Computed values

Within DFT-HSE06, a defect pair of F at an interstitial site and substitutional B on the Si site in 4H-CSi (space group P63mc) (4H polytype, charge -1, spin 1/2, on the quasi-cubic site of Si, about C1 symmetry, nucleus: C with 4 Si at 1.83 to 1.90 Å, 2.57 Å from the atom with the most spin) (remark: this charge is never the stable one) is found to have a smallest-magnitude principal value of the ¹³C hyperfine tensor of 30.3 MHz, a ¹³C hyperfine principal value A_2 (intermediate in magnitude) of 30.4 MHz, an A(¹³C) principal value (largest in magnitude) of 40.4 MHz and a core spin-polarisation contribution to the ¹³C Fermi contact term of -2.34 MHz.
A substitutional Li atom in cubic C (space group Fd-3m) (charge +1, spin 1, about C3v symmetry, nucleus: C with 3 C at 1.47 to 1.52 Å and 1 Li at 1.73 Å, with the most spin, mean of 3 alike) was studied in DFT-HSE06 (remark: may be spin-contaminated), where its smallest-magnitude principal value of the ¹³C hyperfine tensor equals 10.7 MHz, its ¹³C hyperfine principal value A_2 (intermediate in magnitude) equals 11.5 MHz, its A(¹³C) principal value (largest in magnitude) equals 105 MHz and its core spin-polarisation contribution to the ¹³C Fermi contact term equals -36.5 MHz.